Task: estimate the r2SCAN+rVV10 result for Pnma Sr3SiO(010) on P3221 SiO2(10-11), fit 3.
Answer: shortest nearest-neighbor distance across the interface 1.59 Å

Q: What does HSE06 give for ZnAlAsS (Pmn21)?
A: The calculated band-gap energy is 2.55 eV.

Task: estimate the r2SCAN+rVV10 result for P63/mmc Nb2AlC(0001) on Fm-3m Au(111), fit 2.
Answer: separation work 3.95 J m⁻², shortest nearest-neighbor distance across the interface 2.68 Å and contact potential difference Φ(film) − Φ(substrate) -0.548 eV

Q: What does r2SCAN+rVV10 give for a hexagonal YB2(10-11)/orthorhombic AuSn4(010) stack?
A: The separation work is 1.73 J m⁻², the shortest nearest-neighbor distance across the interface is 2.25 Å and the contact potential difference Φ(film) − Φ(substrate) is -1.09 eV.

Task: estimate the r2SCAN+rVV10 with HSE06 band edges result for the monoclinic TaTe2(20-1)/TiO2(101) (P4_2/mnm) interface (remark: this method failed a lab check: a barrier's change between two metals on one substrate).
Answer: n-type Schottky barrier 0.944 eV and p-type Schottky barrier 2.43 eV

Q: What does r2SCAN+rVV10 give for Pca21 CoAsS(120) on I-42d CuGaSe2(101)?
A: The separation work is 0.852 J m⁻², the shortest nearest-neighbor distance across the interface is 2.19 Å and the potential step due to the interface dipole is -0.0142 eV.

Q: What does r²SCAN give for an Ag3Sc gate on a-Al2O3 (remark: a learned potential made the glass)?
A: The metal work function after separation from the dielectric is 3.40 eV and the work per unit area to separate the interface without relaxation is 1.81 J m⁻².

Task: estimate the r2SCAN+rVV10 result for a face-centered cubic Ag(110)/orthorhombic BeSiN2(010) stack.
Answer: shortest nearest-neighbor distance across the interface 2.36 Å and potential step due to the interface dipole -0.574 eV

Q: What does r2SCAN+rVV10 give for a monoclinic LaNbO4(110)/hexagonal CdS(11-20) stack?
A: The separation work is 0.669 J m⁻², the shortest nearest-neighbor distance across the interface is 2.19 Å and the potential step due to the interface dipole is -1.14 eV.

Task: estimate the r2SCAN+rVV10 with HSE06 band edges result for R-3m SnSb2Te4(0001) on P63mc AlN(11-20).
Answer: VBO (film relative to the substrate) 1.65 eV and CBO (film relative to the substrate) -3.78 eV

Task: estimate the HSE06 with spin–orbit coupling result for Al0.1875Ga0.8125N/GaN on GaN(0001).
Answer: CBO (second layer relative to the first layer) -0.211 eV, calculated E_g(first layer) 3.57 eV and calculated E_g(second layer) 3.22 eV

Task: estimate the r2SCAN+rVV10 with HSE06 band edges result for the MoSi2-type TaNi2(110)/rhombohedral ZrCl2(0001) interface (remark: this method failed a lab check: a barrier's change between two metals on one substrate).
Answer: n-type Schottky barrier 0.935 eV and p-type Schottky barrier 0.433 eV

Task: estimate the r²SCAN result for the copper(I) tetracyanoborate (110) surface (P-43m, No. 215).
Answer: surface energy 0.29 J m⁻²

Q: What does r2SCAN+rVV10 give for an α-Ta(100)/orthorhombic Bi2TeO6(010) stack?
A: The shortest nearest-neighbor distance across the interface is 1.97 Å and the potential step due to the interface dipole is -2.15 eV.

Task: estimate the r2SCAN+rVV10 result for CuZn(110) deposited on MoN(10−10).
Answer: ideal work of separation (W_sep) 1.82 J m⁻², metal–substrate work of adhesion W_a (not exceeding 2σ_metal) 1.82 J m⁻², contact angle (CA) 82.7 ° and interfacial separation 1.74 Å

Task: estimate the r2SCAN+rVV10 result for I4/mmm MoSi2(110) on P21/m In6S7(001).
Answer: shortest nearest-neighbor distance across the interface 2.31 Å and potential step due to the interface dipole -0.637 eV

Task: estimate the r2SCAN+rVV10 result for a cubic CaF2(111)/orthorhombic Ag2SO4(001) stack.
Answer: separation work 0.519 J m⁻², shortest nearest-neighbor distance across the interface 2.29 Å and potential step due to the interface dipole -0.305 eV

Task: estimate the r2SCAN+rVV10 result for a bcc Na(100)/cubic CoCr2O4(100) stack (remark: this method failed a lab check: work of separation).
Answer: separation work 1.80 J m⁻²

Task: estimate the r2SCAN+rVV10 result for P-31m InSiTe3(0001) on P63mc CdBr2(0001) [4H polytype].
Answer: separation work 0.237 J m⁻², shortest nearest-neighbor distance across the interface 4.05 Å and potential step due to the interface dipole 0.0394 eV

Task: estimate the r2SCAN+rVV10 result for a hexagonal Hf2S(0001)/wurtzite-derived Mg2PN3(100) stack (remark: this method failed a lab check: work of separation).
Answer: separation work 1.92 J m⁻²

Q: What does r2SCAN+rVV10 with HSE06 band edges give for a SnO/MgAl2S4 heterobilayer (remark: this method failed a lab check: barrier for holes)?
A: The VBO (bottom layer relative to the top layer) is 0.123 eV.

Q: What does r2SCAN with HSE06 band edges give for CoSi2 on an In2AsP(110) substrate (remark: this method failed a lab check: a barrier's change between two contacts on one III–V crystal; this method failed a lab check: a barrier's change between two nitrides or other such compounds on Si or Ge)?
A: The n-type Schottky barrier is -0.232 eV and the p-type Schottky barrier is 0.983 eV.

Task: estimate the r2SCAN+rVV10 result for Pb(111) on MgO(110) (rock salt structure).
Answer: interfacial separation 2.53 Å

Q: What does HSE06 give for KGdThTe6 (Amm2, No. 38)?
A: The calculated band-gap energy is 0.53 eV.